{"compound": "ordered MgS0.5Se0.5", "space_group": "I-4m2", "system": "neutral S vacancy, 32-atom cell", "method": "HSE06@PBE", "calculated widest gap near the Fermi level [eV]": 1.988, "calculated gap between filled and empty levels [eV]": 1.988}